Compound  Space group  System  Method  Result
hexagonal SnZr2N  P63/mmc  -  r²SCAN  volume 17 Å³ per atom
tetragonal SnGa4Sb2Te  I-4  -  HSE06  calculated band gap 0.7 eV
monoclinic Cu2PbO2  C2/c  -  HSE06  energy of formation -0.7 eV per atom
orthorhombic SnTlY  Cmcm  start: r²SCAN  G0W0 from r2SCAN  lifetime of electrons at 2 eV by G0W0 7.3 fs; inelastic mean free path of electrons at 2 eV by G0W0 3.6 nm; lifetime of holes at 2 eV by G0W0 6.9 fs; inelastic mean free path of holes at 2 eV by G0W0 3.27 nm; inelastic mean free path of electrons at 5 eV by G0W0 0.8 nm